crystal  symmetry  case  theory  volume [Å3/atom]
Mo₃HfO₆  No. 193  -  r2SCAN  11.3
Ti₃Sb₄  No. 12  treated as non-magnetic  r²SCAN+rVV10  22.0
Ru₂Mn₄Ti₃Ge₃  No. 139  -  r2SCAN  13.9
Ta4C3  P4122  -  r2SCAN  12.4
AgCaSrF₅  No. 123  -  r2SCAN  18.9
AlTaCu₂  No. 129  -  r2SCAN  13.8
Os₃Mn₂La₃O₁₄  No. 5  -  r²SCAN+U  12.9
GeBi  No. 164  -  r²SCAN+rVV10  30.8
VTi₂SiP₅  No. 19  -  r²SCAN+rVV10  13.7
NbCuRaS₄  No. 82  -  r2SCAN  25.2
YThMn4Ge4  P4/mmm  -  r2SCAN  18.5
Zn2WO5  P21212  -  r2SCAN  11.8